Calculated properties

With DFT (PBEsol), we obtain for Mo2C [P-31m] an average DOS within approximately ±0.2 eV of the Fermi level of 0.651 states/eV per atom. Calculations on CaRh₂ [Fd3̄m, cubic] with DFT (r2SCAN) yield a volume of 17.6 Å3/atom. Calculations on rock-salt cadmium(II) oxide (biaxially strained by -0.75% in the (110) plane) with mBEEF yield an E_strain of 1.067 meV atom⁻¹ and an average in-plane stress (tensile positive) of -1.586 GPa. With DFT (PBEsol), we obtain for Zr2MoAu [Fm-3m] (+3% biaxial strain in the (001) plane) (remark: without LO-TO splitting) a maximum zone-center phonon frequency (no LO-TO splitting) of 207 cm-1.